Calculated properties

Hf₅Ga₂C₃ [R3̄m] | r²SCAN | V/N: 15.5 Å^3/atom